When the aqueous-phase hydrolysis of the Si-N linkage by H3O⁺ in the SiF3-NHCH3 cluster representing SiCN (3 extra explicit H2O, [etchant] = 1 M, associative pathway) is calculated with DLPNO-CCSD(T)/CBS//B3LYP-D4 plus ωB97M-V/SMD solvation (remark: this method missed its lab check; the change with temperature is unreliable; probably too high, as the hydronium must stay beside the bond; ωB97M-V's Si-N barriers are far below those from measured etch rates), the log₁₀(k_TST/s⁻¹) per bond (80 °C, [etchant] = 1 M) is 3.6 and the log₁₀(k_TST/s⁻¹) per bond (160 °C, [etchant] = 1 M) is 4.8.
When the oxidation of the Si-Si linkage in Si(OH)3-SiH(SiH3)2 (a molecular model of silicon) in aqueous media with H2O2 as the oxidant (microsolvated by 3 additional H2O, c(etchant) = 1 mol/L, oxidation in multiple steps) is calculated with PBE0-D3(BJ)/SMD//B3LYP-D4 (remark: this method missed its lab check; the change with temperature is unreliable), the log₁₀(k_TST/s⁻¹) per bond (80 °C, [etchant] = 1 M) is -1.9.
When HF attack with H3O⁺ on the Ge-Ge bond of GeH(OH)2-GeH3 in aqueous solution (germanium cluster model) (3 more waters included explicitly, 1 mol dm⁻³ etchant with its components already associated, proceeds associatively) is calculated with PBE0-D3(BJ)/SMD//B3LYP-D4 (remark: this method missed its lab check; the change with temperature is unreliable; ωB97M-V's barriers for Ge and SiGe are far above those from measured etch rates), the log10 of the per-bond transition state theory rate in s⁻¹ at 80 °C with 1 M preformed etchant complex is -12.1.
We ran r2SCAN-D4/SMD//B3LYP-D4 on the wet-etch step in which HBr in water breaks the Mo-O bond of the MoO3 cluster model MoO2(OH)-OMoO2OH (3 extra explicit H2O, [preassociated etchant] = 1 M, via initial coordination of the entering group to the metal) (remark: this method missed its lab check; the change with temperature is unreliable; the vibrations don't confirm a saddle; the metal has fewer neighbors than in many solids, so may react far more easily than its film; the metal may hold too few waters; ωB97M-V's barriers on metals are below measured ones; forms with a further bridge, which can be much lower, were left out) and found that its log10 of the per-bond transition state theory rate in s⁻¹ at 80 °C with 1 M preformed etchant complex is 5.0.
When Sn–O bond cleavage in the Sn(OH)3–OIn(OH)2(H2O) cluster (model of oxides of In, Ga, Zn or Sn such as IGZO or ITO) by aqueous HF2⁻ (extra explicit waters: 3, etchant: 1 M, path: new group binds to the metal first) is calculated with PBE0-D3(BJ)/SMD//B3LYP-D4 (remark: this method missed its lab check; the change with temperature is unreliable; the metal has fewer neighbors than in many solids, so may react far more easily than its film; the metal may hold too few waters; ωB97M-V's barriers on metals are below measured ones; forms with a further bridge, which can be much lower, were left out), the log₁₀(k_TST/s⁻¹) per bond (80 °C, [etchant] = 1 M) is 4.0.
We ran r2SCAN-D4/SMD//B3LYP-D4 on the wet-etch step in which HF in water breaks the Zr-O bond of the ZrO2 cluster model Zr(OH)3-OZr(OH)3 (extra explicit waters: 6, etchant: 1 M, path: new group binds to the metal first) (remark: this method missed its lab check; the change with temperature is unreliable; the vibrations don't confirm a saddle; the metal has fewer neighbors than in many solids, so may react far more easily than its film; the metal may hold too few waters; ωB97M-V's barriers on metals are below measured ones; forms with a further bridge, which can be much lower, were left out) and found that its log₁₀(k_TST/s⁻¹) per bond (80 °C, [etchant] = 1 M) is 6.8.
When the aqueous cleavage of the Si-Si bond of SiH-Si at a corner of a ten-atom cage cut from silicon and capped with H, as on a (111) face (a cluster model of silicon) by OH⁻ with N(CH3)4⁺ (3 further explicit waters, etchant at 1 mol/L, its parts already together, associative path) is calculated with r2SCAN-D4/SMD//B3LYP-D4 (remark: this method missed its lab check; the change with temperature is unreliable), the log10 of the per-bond transition state theory rate in s⁻¹ at 80 °C with 1 M preformed etchant complex is 3.4.
When Hf–O bond cleavage in Hf(OH)3-OHf(OH)3 (a cluster model of HfO2) by OH⁻ in aqueous solution (with 4 extra water molecules treated explicitly, 1 mol L⁻¹ etchant, via hydrolysis) is calculated with PBE0-D3(BJ)/SMD//B3LYP-D4 (remark: this method missed its lab check; the change with temperature is unreliable; the metal has fewer neighbors than in many solids, so may react far more easily than its film; the metal may hold too few waters; ωB97M-V's barriers on metals are below measured ones; forms with a further bridge, which can be much lower, were left out), the log₁₀(k_TST/s⁻¹) per bond (80 °C, [etchant] = 1 M) is 4.2.
When Al–O bond cleavage in AlCl2(H2O)-OAl(OH)2(H2O) (a cluster model of Al2O3) by OH⁻ in aqueous solution (with 3 extra water molecules treated explicitly, 1 mol L⁻¹ etchant, via hydrolysis) is calculated with r2SCAN-D4/SMD//B3LYP-D4 (remark: this method missed its lab check; the change with temperature is unreliable; the metal has fewer neighbors than in many solids, so may react far more easily than its film; the metal may hold too few waters; ωB97M-V's barriers on metals are below measured ones; forms with a further bridge, which can be much lower, were left out), the log₁₀(k_TST/s⁻¹) per bond (80 °C, [etchant] = 1 M) is 9.4.
We ran r2SCAN-D4/SMD//B3LYP-D4 on the aqueous cleavage of the Ge-N bond of GeF3-NHGe(OH)3 (a cluster model of the oxidised surface of a nitride of Ge) by HF with H3O⁺ (3 further explicit waters, etchant at 1 mol/L, its parts already together, associative path) (remark: this method missed its lab check; the change with temperature is unreliable; rough, as its top isn't a saddle) and found that its log10 of the per-bond transition state theory rate in s⁻¹ at 80 °C with 1 M preformed etchant complex is 5.9.
When the water-induced splitting of the Si–N linkage of Si(NH2)2(OH)-NHSiH3 (a molecular model of silicon nitride) in aqueous media (extra explicit H2O: 4, medium: pure water, mechanism: associative) is calculated with r2SCAN-D4/SMD//B3LYP-D4 (remark: this method missed its lab check; the change with temperature is unreliable; ωB97M-V's Si-N barriers are far below those from measured etch rates), the log10 k (Eyring, per bond, k in s⁻¹, 80 °C, pure water) is 4.4 and the log10 k (Eyring, per bond, k in s⁻¹, 160 °C, pure water) is 4.1.
We ran LC-ωPBE-D3(BJ)/SMD//B3LYP-D4 on the solution-phase (aqueous) cleavage of Si-O in Si(OH)3-OH by the OH⁻ ion (6 extra explicit H2O, [etchant] = 1 M, associative pathway) (remark: this method missed its lab check; the change with temperature is unreliable) and found that its log₁₀(k_TST/s⁻¹) per bond (80 °C, [etchant] = 1 M) is 3.9.
When the water-induced splitting of the Si–N linkage of SiF3-NHSiH3 (a molecular model of silicon nitride) in aqueous media (extra explicit H2O: 2, medium: pure water, mechanism: associative) is calculated with LC-ωPBE-D3(BJ)/SMD//B3LYP-D4 (remark: this method missed its lab check; the change with temperature is unreliable; ωB97M-V's Si-N barriers are far below those from measured etch rates), the log10 k (Eyring, per bond, k in s⁻¹, 80 °C, pure water) is 4.9 and the log10 k (Eyring, per bond, k in s⁻¹, 160 °C, pure water) is 4.9.
We ran DLPNO-CCSD(T)/CBS//B3LYP-D4 plus ωB97M-V/SMD solvation on the wet-etch step in which HF in water breaks the In-P bond of the InP cluster model In(OH)2(H2O)-PH2 (1 further explicit water, [etchant] = 1 M, path with the metal binding the incoming group first) (remark: this method missed its lab check; the change with temperature is unreliable; the metal has fewer neighbors than in many solids, so may react far more easily than its film; the metal may hold too few waters; ωB97M-V's barriers on metals are below measured ones) and found that its log₁₀(k_TST/s⁻¹) per bond (80 °C, [etchant] = 1 M) is -1.5.
When Si–Ge bond cleavage in SiH2(GeH3)-GeH3 (a cluster model of SiGe) by F⁻ in aqueous solution (no further explicit waters, etchant at 1 mol/L, associative path) is calculated with ωB97M-V/C-PCM//B3LYP-D4 (remark: this method missed its lab check; the change with temperature is unreliable; rough, as its top isn't a saddle; with so few waters the barrier may be far off; ωB97M-V's barriers for Ge and SiGe are far above those from measured etch rates), the log₁₀(k_TST/s⁻¹) per bond (80 °C, [etchant] = 1 M) is 8.2.
We ran r2SCAN-D4/SMD//B3LYP-D4 on In-P scission by HOAc (aqueous, InP modeled as the cluster In(OH)2(H2O)-PH2) (extra explicit waters: 3, etchant: 1 M, path: new group binds to the metal first) (remark: this method missed its lab check; the metal has fewer neighbors than in many solids, so may react far more easily than its film; the metal may hold too few waters; ωB97M-V's barriers on metals are below measured ones) and found that its log₁₀(k_TST/s⁻¹) per bond (25 °C, [etchant] = 1 M) is -1.3.
We ran r2SCAN-D4/SMD//B3LYP-D4 on Si–O bond cleavage in Si(OSiH3)F2-OSiH3 (a cluster model of SiO2) by HF2⁻ in aqueous solution (+1 explicit H2O, [etchant] = 1 M, associative route) (remark: this method missed its lab check; the change with temperature is unreliable; with so few waters the barrier may be far off) and found that its log₁₀(k_TST/s⁻¹) per bond (80 °C, [etchant] = 1 M) is 6.8.
When the aqueous cleavage of the Ge-O bond of GeH2(GeH3)-OH (a cluster model of germanium) by water (extra explicit H2O: 3, medium: pure water, mechanism: associative) is calculated with r2SCAN-D4/SMD//B3LYP-D4 (remark: this method missed its lab check; the change with temperature is unreliable), the log10 k (Eyring, per bond, k in s⁻¹, 80 °C, pure water) is -1.7 and the log10 k (Eyring, per bond, k in s⁻¹, 160 °C, pure water) is -0.4.
When the aqueous-phase reaction of F⁻ with the tin silicate model cluster SiF3–OSn(OH)3 that breaks the Si–O bond (3 extra explicit H2O, [etchant] = 1 M, associative pathway) is calculated with PBE0-D3(BJ)/SMD//B3LYP-D4 (remark: this method missed its lab check; the change with temperature is unreliable; the metal has fewer neighbors than in many solids, so may react far more easily than its film; the metal may hold too few waters; forms with a further bridge, which can be much lower, were left out), the log₁₀(k_TST/s⁻¹) per bond (80 °C, [etchant] = 1 M) is 8.3.
We ran DLPNO-CCSD(T)/CBS//B3LYP-D4 plus ωB97M-V/SMD solvation on Si–O bond cleavage in Si(OSiH3)F2-OSiH3 (a cluster model of SiO2) by OH⁻ in aqueous solution (2 extra explicit H2O, [etchant] = 1 M, associative pathway) (remark: this method missed its lab check; the change with temperature is unreliable) and found that its log₁₀(k_TST/s⁻¹) per bond (80 °C, [etchant] = 1 M) is 3.7.
When the wet-etch step in which HF in water breaks the Si-O bond of the SiO2 cluster model Si(OH)F2-OSiH3 (6 extra explicit H2O, [etchant] = 1 M, associative pathway) is calculated with PBE0-D3(BJ)/SMD//B3LYP-D4 (remark: this method missed its lab check; the change with temperature is unreliable), the log₁₀(k_TST/s⁻¹) per bond (80 °C, [etchant] = 1 M) is 5.2.
We ran r2SCAN-D4/SMD//B3LYP-D4 on Ge–Ge bond oxidation in GeH(GeH3)2-GeH3 (a germanium cluster model) by H2SO5 in aqueous solution (+3 explicit H2O, [preassociated etchant] = 1 M, one-step oxidation) (remark: this method missed its lab check; the change with temperature is unreliable; B3LYP-D4 and ωB97M-V disagree, so the saddle may be misplaced; ωB97M-V's barriers for Ge and SiGe are far above those from measured etch rates) and found that its log10 of the per-bond transition state theory rate in s⁻¹ at 80 °C with 1 M preformed etchant complex is -0.8 and its log10 of the per-bond transition state theory rate in s⁻¹ at 130 °C with 1 M preformed etchant complex is -0.2.
We ran PBE0-D3(BJ)/SMD//B3LYP-D4 on the Si-Si bond rupture of Si(OH)F-Si under attack by OH⁻ (with N(CH3)4⁺) in aqueous solution, on an edge of a ten-atom cage of silicon with H caps, as on a (100) face (cluster model) (3 more waters included explicitly, 1 mol dm⁻³ etchant with its components already associated, proceeds associatively) (remark: this method missed its lab check; the change with temperature is unreliable) and found that its log10 of the per-bond transition state theory rate in s⁻¹ at 80 °C with 1 M preformed etchant complex is 3.6.
When breaking of the Si–O bond in the SiO2 model compound Si(OH)F2-OSi(OH)3 by HF combined with HCl under aqueous conditions (3 more waters included explicitly, 1 mol dm⁻³ etchant with its components already associated, proceeds associatively) is calculated with PBE0-D3(BJ)/SMD//B3LYP-D4 (remark: this method missed its lab check; the change with temperature is unreliable), the log10 of the per-bond transition state theory rate in s⁻¹ at 80 °C with 1 M preformed etchant complex is 5.7.
We ran DLPNO-CCSD(T)/CBS//B3LYP-D4 plus ωB97M-V/SMD solvation on the HF-assisted Si(NH2)3-NH2 + H2O reaction (aqueous Si–N cleavage, silicon nitride cluster model) (3 extra explicit H2O, [etchant] = 1 M, associative pathway) (remark: this method missed its lab check; the change with temperature is unreliable; another of the molecules may react from a side branch more easily; ωB97M-V's Si-N barriers are far below those from measured etch rates) and found that its log₁₀(k_TST/s⁻¹) per bond (80 °C, [etchant] = 1 M) is 6.0.
We ran ωB97M-V/C-PCM//B3LYP-D4 on the aqueous cleavage of the Si-N bond of Si(NHSiH3)2(NH2)-NHSiH3 (a cluster model of silicon nitride) by HF with H3PO4 (3 further explicit waters, etchant at 1 mol/L, its parts already together, associative path) (remark: this method missed its lab check; the change with temperature is unreliable; ωB97M-V's Si-N barriers are far below those from measured etch rates) and found that its log10 of the per-bond transition state theory rate in s⁻¹ at 80 °C with 1 M preformed etchant complex is 4.8 and its log10 of the per-bond transition state theory rate in s⁻¹ at 160 °C with 1 M preformed etchant complex is 4.2.
We ran PBE0-D3(BJ)/SMD//B3LYP-D4 on Si–O bond cleavage in Si(OSiH3)(OH)2-OSiH3 (a cluster model of SiO2) by HF2⁻ in aqueous solution (2 extra explicit H2O, [etchant] = 1 M, associative pathway) (remark: this method missed its lab check; the change with temperature is unreliable) and found that its log₁₀(k_TST/s⁻¹) per bond (80 °C, [etchant] = 1 M) is 3.7.
When silicon nitride Si-N scission by HF2⁻ with NH4⁺ (aqueous, cluster model Si(NH2)(OH)2-NH2) (3 more waters included explicitly, 1 mol dm⁻³ etchant with its components already associated, proceeds associatively) is calculated with ωB97M-V/C-PCM//B3LYP-D4 (remark: this method missed its lab check; the change with temperature is unreliable; ωB97M-V's Si-N barriers are far below those from measured etch rates), the log10 of the per-bond transition state theory rate in s⁻¹ at 80 °C with 1 M preformed etchant complex is 6.8.
We ran ωB97M-V/SMD//B3LYP-D4 on the aqueous cleavage of the B-O bond of [BF3-OH]⁻ by HF with H3O⁺ (direct mechanism with no adduct intermediate, 3 additional explicit waters, preformed etchant complex at 1 mol/L) (remark: this method missed its lab check) and found that its log10 of the per-bond transition state theory rate in s⁻¹ at 25 °C with 1 M preformed etchant complex is -1.4.
We ran DLPNO-CCSD(T)/CBS//B3LYP-D4 plus ωB97M-V/SMD solvation on acid hydrolysis of the Zr–N bond by aqueous H3O⁺ in the ZrF3-NH2 cluster model of an oxidized zirconium nitride surface (with 3 extra water molecules treated explicitly, 1 mol L⁻¹ etchant, via hydrolysis) (remark: this method missed its lab check; the change with temperature is unreliable; the metal has fewer neighbors than in many solids, so may react far more easily than its film; the metal may hold too few waters; ωB97M-V's barriers on metals are below measured ones) and found that its log₁₀(k_TST/s⁻¹) per bond (80 °C, [etchant] = 1 M) is 6.1 and its log₁₀(k_TST/s⁻¹) per bond (160 °C, [etchant] = 1 M) is 7.5.
We ran r2SCAN-D4/SMD//B3LYP-D4 on the aqueous cleavage of the Si-H bond of SiH2(CH3)-H (a cluster model of hydrogen-rich SiC or SiCO) by OH⁻ (3 further explicit waters, etchant at 1 mol/L, associative path) (remark: this method missed its lab check; the change with temperature is unreliable) and found that its log₁₀(k_TST/s⁻¹) per bond (80 °C, [etchant] = 1 M) is 2.5.
When the SiH3-SiH3/OH⁻ etch reaction (silicon cluster model, Si-Si bond breaking, aqueous) (+1 explicit H2O, [etchant] = 1 M, associative route) is calculated with PBE0-D3(BJ)/SMD//B3LYP-D4 (remark: this method missed its lab check; the change with temperature is unreliable; with so few waters the barrier may be far off), the log₁₀(k_TST/s⁻¹) per bond (80 °C, [etchant] = 1 M) is 6.2.